Compound & Space group & Method & Calculated bandgap [eV] \\
\hline
rhombohedral Pd$_3$Cu$_3$Sn$_2$ intermetallic & R$\bar{3}$m & DFT-PBE & 0.0 \\
hexagonal K$_2$CdZnBi$_2$ intermetallic & P$\bar{6}$m2 & DFT-PBEsol & 0.0 \\
monoclinic SnGeBi$_4$S$_8$ & C2/m & DFT (LDA) & 0.4 \\
hexagonal BaAlSi (barium aluminum silicide) & P$\bar{6}$m2 & r2SCAN+D3(BJ) & 0.0 \\